DFT results

optB88-vdW gives AgAuPdSn2 (P3m1) a volume of 21.2 Å³/atom.